ferroelectric o-phase (Pca21) ZrO2 (001) layer between two grounded W-terminated WN (0001) contacts, MFM stack with abrupt interfaces, single-domain FE of 8 cation layers, NiAs-type WN strained to the FE lattice, P counted from nonpolar cubic fluorite / r2SCAN+rVV10 (remark: this method missed its lab check; the electrode is strained by up to 6.8%; includes any change in the interface's bonding) / Φ_n(P away from electrode) − Φ_n(P toward electrode) -0.21 eV / effective electrode screening length (λ_eff) -0.017 angstrom